First-principles data

single Cd atom on unsupported 1H-phase MoSe2 monolayer with a Mo vacancy and three of the Se atoms bonded to it also missing, cut from the upper face, where it lands from above / r²SCAN+rVV10 (remark: this method missed its lab check) / atom height above the monolayer mid-plane: 0.82 Å
hydroxylated wurtzite ZnO(0001), with 5.6 bridging OH per nm², band of the O-H stretch of weakly hydrogen-bonded OH bonded to three Zn (one mode per cell) at the reacting site after the step O-H* + SiMe3(NMe2) → O-SiMe3* + HNMe2, 1.1 nm² cell / PBEsol (remark: not checked against measurements; the slab has an unscreened polarization field; the product may have lower forms; rough, from few k-points) / integrated IR absorption intensity per cell, summed over both in-plane polarisations: 41 km/mol
Ti2AlC in P63/mmc, No. 194, interstitial Pd / PBEsol on r²SCAN geometries (remark: not checked against measurements) / solution energy of Pd relative to bulk Pd: -0.18 eV
N at a subsurface interstitial site of the Si/Ti-terminated Ti5Si3(0001) surface, the most weakly bound atom of an adsorbed layer of 4.2 N atoms/nm² (2 per cell), with the others left on the surface, most stable site up to 2.15 Å deep / rev-vdW-DF2 / height of N relative to the top atomic plane of the clean surface: -1.39 Å / nearest N–Ti separation: 2.10 Å / d(N–N) to the nearest other atom of the adlayer: 2.78 Å / Bader charge on N: -1.70 e
Al3Hf in I4/mmm, No. 139, isolated 0.7 nm thick (112) slab, D022 structure, 3 atomic layers, 300 K, current along [1-10] / r²SCAN (remark: not checked against measurements) / ballistic conductance per unit width for a Fermi level shift of -0.2 eV: 4.70 G₀/nm / ballistic conductance per unit width for a Fermi level shift of -0.1 eV: 4.85 G₀/nm / ballistic conductance per unit width for a Fermi level shift of +0.1 eV: 4.12 G₀/nm / ballistic conductance per unit width for a Fermi level shift of +0.2 eV: 4.07 G₀/nm
bare Ge(111), with adatoms and rest atoms (2×2), etch step CH3Cl(g) → CH3 (on 1 Ge) + Cl (on 1 Ge) (CH3Cl breaking its C-Cl bond), 1.66 nm² cell / r²SCAN+rVV10 (remark: not checked against measurements) / energy change on adsorption of the intact reactant (negative if bound): -0.36 eV / ΔE_rxn from isolated reactants to product: -2.08 eV
V_O+2H complex in a-InGaO (In:Ga = 1:2), mean over sites / HSE06 + transition-state theory with r²SCAN prefactors (remark: a learned potential made the glass; not checked against measurements; only 4 of 8 sites gave a value; a larger cell would probably lower r2SCAN's barrier at some sites) / log10 k, k in s⁻¹, for the lowest-barrier conversion of two H on metals into one H on metal and one hydroxyl, charge state 0, 100 °C: 0.7 / log10 k, k in s⁻¹, for the lowest-barrier conversion of two H on metals into one H on metal and one hydroxyl, charge state 0, 250 °C: 4.3 / log10 k, k in s⁻¹, for the lowest-barrier conversion of two H on metals into one H on metal and one hydroxyl, charge state 0, 400 °C: 6.3
Cl on O's site in amorphous Ga-Zn oxide (Ga:Zn = 1:1), at an O site originally bonded to Ga at 1.92 Å, Ga at 1.96 Å, Zn at 2.00 Å, Zn at 2.21 Å / HSE06 (remark: a learned potential made the glass; not checked against measurements; one site in one model) / Fermi level, counted upwards from the conduction band minimum, at which the ion takes two electrons and parts into a neutral O vacancy and a distant ion (charge +1): 0.71 eV
RhSi in Pnma, interstitial Ar, most stable site, Ar taken from Ar gas / RPBE on rescaled r²SCAN geometries (remark: not checked against measurements; the small cell strains the interstitial, raising its energy) / energy of solution ΔE_sol (ZPE not included): 9.23 eV / dissolution energy with r2SCAN zero-point correction: 9.28 eV
hydroxylated hexagonal La2O3(0001), with 10.0 OH per nm², band of the O-H stretch of OH bonded to three La (one mode per cell) at the reacting site after the step O-H* + O-HfCl3* → (O)2HfCl2* + HCl (earlier: HfCl4 binds at O-H and loses Cl as HCl), 1.2 nm² cell / rev-vdW-DF2 (remark: such values missed their lab check in r2SCAN+rVV10; one of several forms of this termination; the product may have lower forms) / harmonic vibrational frequency: 3682 cm^-1
Al3O3N in non-crystalline form, reaction Al-N + H2 → Al-H + H-N of one molecule with one Al-N bond, at one 1.85 Å bond picked as typical, with the attacked Al bonded to 2 O and 2 N, and the leaving N to 4 Al at angles of 85°, 107° and 125° to the bond / r²SCAN+rVV10 (remark: a learned potential made the glass; other bonds change too; the attacked bond doesn't fully break) / ZPE correction to the TS energy (relative to the gas-phase molecule and the empty glass): 0.14 eV / zero-point contribution to the energy of reaction (referenced to the isolated molecule and pristine glass): 0.26 eV
amorphous GaZnO_x (Ga/Zn = 1/5), O atom (bonded to 3 Zn; 3.14 Å from the defect) at an O vacancy (charge 0; the missing O was bonded to 1 Ga and 3 Zn; nearest metals Zn at 1.6 Å, Ga at 1.6 Å, Zn at 2.4 Å, Zn at 2.4 Å and Ga at 3.2 Å) / HSE06 on r²SCAN geometries (remark: such values missed their lab check; a learned potential made the glass) / ¹⁷O quadrupole coupling C_Q (eQV_zz/h): 4.12 MHz
rutile SnO2 in P42/mnm, vanadium (V, which isn't a vacancy) on Sn's site, net spin 1 μB at charge +2 and 0 μB at charge +1 / HSE06 (remark: such energies were too low in their lab check) / vertical transition energy for radiative electron capture, initial charge state +2: 1.41 eV / vertical photoionization energy for hole emission from charge state +2: 1.45 eV
CHCCH* fragmentation step giving CHC* + CH* on a HfN(100) slab with an Hf/N mixed termination / harmonic transition-state theory on rev-vdW-DF2 (remark: this method missed its lab check on barriers; the saddle is mainly another motion than the bond's breaking) / log10 k_fwd (s⁻¹) at 200 °C: -11.4 / log10 k_fwd (s⁻¹) at 300 °C: -7.1 / log10 k_fwd (s⁻¹) at 400 °C: -4.1 / log10 of the reverse rate constant in s⁻¹ at 300 °C, per site at unit coverages: 4.5
CH3CH2O adsorbed on Mo(110) precovered with 1.7 C6H6 per nm², 1.75 nm² cell / r²SCAN+rVV10//rev-vdW-DF2 (remark: the same calculation in rev-vdW-DF2 missed its lab check on clean surfaces) / E_f [CH4(g)/H2O(g)/H2(g) reference]: -0.01 eV
hydroxylated α-cristobalite SiO2(101) (4.9 OH/nm², single silanols), etch step (*O)SiCl3 + HCl(g) + H2O(g) → *OH + H2O(g) + SiCl4(g) (HCl breaking the last Si-O back bond, with H2O as the proton's relay; once the site has reacted with 2 HCl), 1.63 nm² cell / HSE06-D3(BJ)//r²SCAN+rVV10 (remark: not checked against measurements) / ΔE_rxn with reactants and products at infinite separation: 0.61 eV / net energy change from separated reactants to separated products at the best site located: 0.52 eV / energy of the adsorbed products relative to the separated reactants: -0.53 eV / combined desorption energy of the two volatile products: 1.14 eV
h-boron nitride, complex of an Al dopant on a B site and an Al dopant on a B site, at the measured lattice, charge +1, spin 1/2, about C2 symmetry, nucleus: N with 1 B at 1.41 Å and 2 Al at 1.80 Å, with the most spin / HSE06 / ¹⁴N A-tensor eigenvalue of smallest magnitude: -12.8 MHz / intermediate-magnitude principal value of the ¹⁴N hyperfine tensor: -14.0 MHz / ¹⁴N hyperfine A-tensor eigenvalue with the largest absolute value: 91.7 MHz / core spin-polarisation contribution to the ¹⁴N Fermi contact term: -34.9 MHz
a-InGaZnO (In:Ga:Zn = 5:1:6), O atom (bonded to 1 In, 1 Ga and 2 Zn; 2.89 Å from the defect) at an O vacancy holding one H (charge -1; as H on metal; the missing O was bonded to 1 In, 1 Ga and 2 Zn; nearest metals Ga at 1.5 Å, Zn at 1.9 Å, In at 2.0 Å, Zn at 2.7 Å and Zn at 2.8 Å) / HSE06 on r²SCAN geometries (remark: such values missed their lab check; a learned potential made the glass; it may ionize in a larger cell; metals trap two of the electrons, and in HSE06 such forms are almost never as stable as charge +1) / ¹⁷O quadrupole coupling C_Q (eQV_zz/h): 4.49 MHz
MgO in Fm-3m, Ga on Mg's site next to N on O's site, in its lowest form at each charge / DD-r²SCAN (remark: not checked against measurements) / (+1/0) thermodynamic transition level above the valence band edge: 2.80 eV / pressure coefficient of ε(+1/0) − E_V: -2 meV/GPa / shift per unit pressure of the (+1/0) trap depth measured from the conduction band edge, E_C − E_T: 67 meV/GPa
wurtzite CdSe in P63mc, Nb on Cd's site / DD-RSH-CAM / emission linewidth at room temperature for electron capture by the +2 charge state: 0.32 eV
pristine (101) facet of anatase TiO2, Cl atom (bonded to Mo; one of 2 alike) of intact adsorbed MoOCl4, coverage 0.86 per nm² / HSE06 ΔSCF on r²SCAN+rVV10 geometries (remark: its lab check passed, but had no case like this; partly dissociated, with a bond stretched by over 18%; at best metastable, as a reacted form is lower; less sure, as electrons probably drifted into a level that the hole pulls down) / binding energy E_b of the chlorine 2p3/2 level with respect to the vacuum level of the surface without adsorbates (calibrated to one measured line): 204.11 eV
diamond cubic silicon, complex of a native Si interstitial and Bi on a lattice site, net spin 1 μB at charge +2 and 0 μB at charge +1, in a metastable form at charge +1 / HISS (remark: one charge is never the lowest (negative U); it has rearranged away from the named sites; the pair isn't bound at some charges; such barriers missed their lab check, and real ones can be far lower) / Marcus barrier for conduction-band electron capture by the +2 charge state: 0.25 eV / Marcus-theory energy barrier to hole capture, initial charge +1: 0.12 eV
a-InGaZnO (In:Ga:Zn = 3:2:1), Zn atom (neighbours O at 1.87, 1.91 and 2.03 Å; nearest metal Zn at 3.13 Å; 2.4 Å from the defect) at interstitial H (charge +1; as a hydroxyl; nearest metals Zn at 2.4 Å, In at 2.6 Å, Zn at 2.8 Å, Ga at 3.2 Å and Ga at 3.4 Å) / r²SCAN (remark: such values missed their lab check; a learned potential made the glass) / ⁶⁷Zn quadrupolar coupling constant C_Q: 46.9 MHz / η_Q: 0.66
wurtzite GaN in P63mc, Al on Ga's site next to Li on Ga's site, charge 0, spin 1, about C1 symmetry, nucleus: Li with 4 N at 1.92 to 2.32 Å, part of the defect, 2.27 Å from the atom with the most spin / HSE06 / ⁷Li principal hyperfine coupling constant of smallest magnitude: -4.74 MHz / A(⁷Li) principal value (middle in magnitude): -5.67 MHz / ⁷Li principal hyperfine coupling constant of largest magnitude: -9.61 MHz